First-principles data

| formula | system | functional | remark | energy (enthalpy) relative to AbBcBbA BcCaCcB stacking [meV per unit cell] | interlayer spacing between the facing atomic planes [Å] |
|---|---|---|---|---|---|
| parallel bilayer of WSi2N4 in AbBcBbA AbBcBbA stacking | compressive normal stress of 4 GPa across the layers, letters run bottom to top, capital letters denote anions | r2SCAN+rVV10 | not checked against measurements | 145.03 | 3.153 |
| parallel bilayer of MoSi2N4 in AbBcBbA AbBcBbA stacking | compressive normal stress of 1 GPa across the layers, letters run bottom to top, capital letters denote anions | optB86b-vdW | not checked against measurements | 78.89 | 3.337 |